Calculated properties

Task: estimate the HSE12 result for cubic CoMn (Pm-3m, cubic) (remark: doubtful).
Answer: cell volume per atom 14.5 Å^3/atom

Task: estimate the PBEsol on HSE06 bands+SOC result for rhombohedral Sc₃AlN₄ (R-3m, rhombohedral).
Answer: directionally averaged electron mobility at 300 K 688.5 cm² V⁻¹ s⁻¹, basal-plane electron mobility at 300 K 712.3 cm² V⁻¹ s⁻¹, 300 K electron mobility along the crystallographic c-axis 640.8 cm² V⁻¹ s⁻¹ and c-axis hole mobility at 300 K 689.5 cm² V⁻¹ s⁻¹